Computed values

| compound | symmetry | system | method | remark | result |
|---|---|---|---|---|---|
| LaRh$_2$P$_2$ | P4/nmm, no. 129 | crystal structure from r2SCAN | r2SCAN + Boltzmann transport with a constant mean free path | this method missed its lab check; so anisotropic that a polycrystal's value can lie far from the mean | apparent carrier density 1/(e·abs(⟨R$_H$⟩)) at 295 K 1.34 ×10²² cm⁻³; Hall mobility per nm of mean free path at 295 K 2.47 cm²/Vs |
| Si(001) 2×1 surface without co-adsorbates | - | reaction PH2* → PH* + H* (decomposition of an adsorbed fragment; the group's H moves to a surface Si atom that is two bonds from its site, and its P atom bonds to a surface Si atom that is two bonds from its site) at the two atoms of one dimer (Si-PH2 and Si-H), 2.36 nm² simulation cell | r2SCAN+rVV10 | not checked against measurements; a bare dimer is flat rather than buckled in some state | ΔE$_{rxn}$, product at the best site found -0.64 eV |
| gas-phase negative-ion formation process MoO + e⁻ → O + Mo⁻ | - | - | CCSD(T)//ωB97X-D3(BJ) | not checked against measurements; some of this molecule's thresholds have a large triples correction | thermochemical threshold at 0 K 4.63 eV |
| Co(0001) (clean surface) | - | surface Co atom (bonded to H and 9 Co, and to Si of the adsorbate; 0.1 Å above the adsorbate-free surface's top heavy atom; one of 4 alike) beside reacted Si2H6 (split into H4Si2 (on Co) and 2 × H (on Co)), surface concentration Γ = 1.19 nm⁻² | PBEsol ΔSCF on r2SCAN+rVV10 geometries | its lab check passed, but had no case like this; other products may be lower; about the mean of a spin-split line | Co 2p3/2 BE shift from the substrate signal -0.05 eV |